Calculated properties

Q: What does r²SCAN ΔSCF give for the (Si(Hf)–Zr(Hf)) defect complex in monoclinic HfO₂ (charge 0, atom: Zr with 7 O at 2.02 to 2.37 Å, part of the defect) (remark: such values missed their lab check, which had only other elements)?
A: The Zr 3d BE shift referenced to the zirconium-on-hafnium defect with charge 0 is 0.01 eV, the Zr 3d initial-state CLS vs. Zr_Hf (q = 0) is 0.01 eV and the final-state component of the Zr 3d CLS (vs. Zr_Hf with q = 0) is 0.00 eV.

Q: What does r²SCAN ΔSCF on HSE06 geometries give for a Zr atom (bonded to 5 O at 1.93 to 2.17 Å; 2.0 Å from the defect's centre; 1.4 Å into the amorphous ZrO2 from the interface) at an O vacancy (charge +2; 0.3 Å into the amorphous ZrO2 from the interface) in a stack of amorphous ZrO2 on amorphous SiO2 (remark: atoms' shifts narrowly missed their lab check; one small model of the interface; includes a wider rearrangement of the stack; atoms move off their sites)?
A: The Zr 3d binding energy shift relative to the average inside the defect-free amorphous ZrO₂ is 0.79 eV.

Q: What does PBEsol ΔSCF on HSE06 geometries give for a Zr atom (bonded to 6 O at 1.98 to 2.41 Å; 7.3 Å from the defect's centre; 1.5 Å into the orthorhombic Hf0.5Zr0.5O2 from the interface) at an O vacancy with added H (charge +3; 1.4 Å into the amorphous SiO2 from the interface) in a stack of orthorhombic Hf0.5Zr0.5O2(100) on amorphous SiO2 (remark: atoms' shifts narrowly missed their lab check; one small model of the interface; the alloy is an ordered stand-in; includes a wider rearrangement of the stack; atoms move off their sites; the passivant doesn't stay bonded at the defect)?
A: The XPS binding-energy shift of Zr 3d from the same atom's defect-free value is 0.51 eV, the Zr 3d binding-energy shift excluding final-state screening, vs. the same atom with no defect is 0.62 eV and the final-state term of ΔE_B(Zr 3d) relative to the same atom in the defect-free model is -0.11 eV.

Q: What does PBEsol ΔSCF on r²SCAN geometries give for the (Ti(Zr)–v(O)) defect complex in monoclinic ZrO₂ (P2₁/c) (charge +2, on the O site with 3 Zr at 2.05 to 2.16 Å, atom: Zr with 6 O at 2.04 to 2.23 Å, 2.3 Å from the defect) (remark: such values missed their lab check, which had only other elements)?
A: The Zr 3d XPS chemical shift relative to the defect-free host is 0.44 eV.